Calculated properties

Calculations on a (11-20)-oriented surface of ordered In0.75Ga0.25P (space group R3m) (4.1 Å thick layer) with PBE+D3 (remark: doubtful: it includes the strain energy of another functional's geometry) yield a surface energy of 0.66 J/m2. Calculations on the (11-20) surface of SiC (space group P63/mmc) (8.6 Å film) with PET-OMat-S (machine-learned potential) yield a surface energy of 2.52 J/m2. In experiments on SiC (hexagonal, P63mc), the mean surface energy is 3 J/m². With MACE-MPA-0 (machine-learned potential), we obtain for a (100)-oriented surface of ordered SnS0.5Se0.5 (space group Pmn2_1) (8.2 Å thick layer) a surface energy of 0.28 J/m2. Calculations on a (110)-oriented surface of NiFe (space group P4/mmm) (3.4 Å thick layer) with DFT-PBE (remark: doubtful: it includes the strain energy of another functional's geometry) yield a surface energy of 2.49 J/m2. Calculations on a (110)-oriented surface of AuInSn2 (space group P4/mmm) (7.3 Å thick layer) with DFT-PBEsol yield a surface energy of 0.48 J/m2. With DFT-PBE, we obtain for a (110)-oriented surface of ordered Ge0.5Si0.5O2 (space group C222_1) (10.2 Å thick layer) a surface energy of 1.06 J/m2. Calculations on a (100)-oriented surface of CoAuSi2 (space group Pmn2_1) (5.2 Å thick layer) with PET-OMat-S (machine-learned potential) yield a surface energy of 1.18 J/m2. With DFT-PBE, we obtain for a (110)-oriented surface of L10 NiPt (space group P4/mmm) (5.8 Å thick layer) a surface energy of 2.07 J/m2. Calculations on the (100) surface of MgInAl2Si2 (space group Pmn21) (7.9 Å film) with PET-MAD-S 1.6 (machine-learned potential) yield a surface energy of 0.73 J/m2. Calculations on a (010)-oriented surface of alpha-tin(II) sulfide (4.0 Å thick layer) with PET-OMat-S (machine-learned potential) yield a surface energy of 0.21 J/m2. Calculations on a (010)-oriented surface of ordered Ga1.5Al0.5AsBi (space group Cm) (8.6 Å thick layer) with PET-MAD-S 1.6+D3(BJ) (machine-learned potential) yield a surface energy of 0.61 J/m2. Calculations on the (010) surface of ZrNb2 (space group Fmmm) (9.9 Å film) with DFT-PBEsol (remark: doubtful: it includes the strain energy of another functional's geometry) yield a surface energy of 1.91 J/m2. Calculations on a (110)-oriented surface of Fe3PtPd2 (space group P4/mmm) (3.8 Å thick layer) with DFT-PBE yield a surface energy of 1.84 J/m2. Calculations on a (001)-oriented surface of MnP-type iridium monosilicide (space group Pnma) (6.3 Å thick layer) with DFT-PBEsol yield a surface energy of 2.41 J/m2. With PET-OMAD-S (machine-learned potential), we obtain for a (110)-oriented surface of ordered Sc0.5In0.5N (space group P4/mmm) (4.6 Å thick layer) a surface energy of 1.02 J/m2. Calculations on a (10-10)-oriented surface of hcp yttrium (18.7 Å thick layer) with DFT (LDA) (remark: doubtful: it includes the strain energy of another functional's geometry) yield a surface energy of 1.07 J/m2. With PW91, we obtain for a (001)-oriented surface of ordered W0.6Mo0.4 (space group C2/m) (10.0 Å thick layer) (remark: doubtful: it includes the strain energy of another functional's geometry) a surface energy of 3.23 J/m2. Calculations on a (001)-oriented surface of rocksalt magnesium sulphide (space group Fm-3m) (12.9 Å thick layer) with DFT-r2SCAN (remark: doubtful: it includes the strain energy of another functional's geometry) yield a surface energy of 0.49 J/m2. Calculations on a (010)-oriented surface of monoclinic Ba2BiTaO6 (12.1 Å thick layer) with DFT-PBEsol yield a surface energy of 0.69 J/m2. With CHGNet 0.3.0 (machine-learned potential), we obtain for a (0001)-oriented surface of Mn3Sn (space group P6_3/mmc) (6.5 Å thick layer) a surface energy of 1.18 J/m2. With DFT-PBE, we obtain for the (001) surface of Ti3GaAl2 (space group P2/m) (6.9 Å film) a surface energy of 1.72 J/m2. With PBE+D3(BJ), we obtain for a (10-10)-oriented surface of CaAgP (space group P-62m) (18.0 Å thick layer) (remark: doubtful: it includes the strain energy of another functional's geometry) a surface energy of 1.42 J/m2. With DFT-PBE, we obtain for a (11-20)-oriented surface of lithium bismuthate (space group R-3c) (5.5 Å thick layer) a surface energy of 0.89 J/m2. With PET-OMat-S (machine-learned potential), we obtain for a (111)-oriented surface of β-cobalt (10.0 Å thick layer) a surface energy of 2.07 J/m2. In experiments on Co (Fm-3m), the mean surface energy is 2.282 J/m² (high temperature, near melting point).